DFT results

| compound | space group | system | experiment | theory | remark | result |
|---|---|---|---|---|---|---|
| hexagonal Ru4Pt | P6_3/mmc, No. 194 | - | - | DFT-LDA | - | density of states within about 0.4 eV of the Fermi level 0.900 states/eV per atom |
| Ca2In8Sn | Cmmm | Pb substituting for In (site 3 of 3), 1 in 24 | - | HSE12s | - | density of states within about 0.4 eV of the Fermi level 0.440 states/eV per atom |
| famatinite Cu3SbS4 | I-42m | Te substituting for Sb, 1 in 4 | - | BEEF-vdW | - | density of states within about 0.4 eV of the Fermi level 0.419 states/eV per atom |
| NbVGe2Sb2 | P4mm | - | - | DFT (PBEsol) | - | density of states within about 0.4 eV of the Fermi level 0.346 states/eV per atom |
| TaMo3Se8 | Pm | - | - | r²SCAN+rVV10 | - | density of states within about 0.4 eV of the Fermi level 0.306 states/eV per atom |
| monoclinic ordered HfTa0.25Nb0.75N2 | Pm, No. 6 | neutral Hf vacancy (site 2 of 4), 32-atom supercell | - | r²SCAN-L | - | density of states within about 0.4 eV of the Fermi level 0.347 states/eV per atom |
| monoclinic Cu4Te2S | P2_1/m, No. 11 | - | - | vdW-DF-cx | - | density of states within about 0.4 eV of the Fermi level 0.477 states/eV per atom |
| tetragonal ScTiAl6 | P4/mmm, No. 123 | neutral Al on the Sc site, 32-atom supercell | - | TM | - | density of states within about 0.4 eV of the Fermi level 0.437 states/eV per atom |
| Pd7Au | Fm-3m | Co substituting for Pd (next to 2 Au and 10 Pd), 1 in 28 | - | HSE12s | - | density of states within about 0.4 eV of the Fermi level 0.483 states/eV per atom; spin polarisation near the Fermi level -72.80 %; net spin moment of the cell 13.35 μB; largest spin moment on one atom 2.696 μB |
| tetragonal Al2PN | P4/mmm, No. 123 | - | - | LAK | - | density of states within about 0.4 eV of the Fermi level 0.139 states/eV per atom; energy of mixing from AlN and AlP in the Fm-3m structure 643.4 meV/atom |
| tetragonal Nb5S4 | I4/m, No. 87 | P substitutional on S, 1/12 substitution | - | rMS-RPBEl | - | density of states within about 0.4 eV of the Fermi level 0.477 states/eV per atom |
| AlB2-type MnB2 | P6/mmm | - | ordered moment = 2.6 μB (for Mn, 77 K) | r²SCAN+rVV10 | not the ground state | density of states within about 0.4 eV of the Fermi level 0.409 states/eV per atom; spin polarisation near the Fermi level 36.81 %; largest spin moment on one atom 2.826 μB |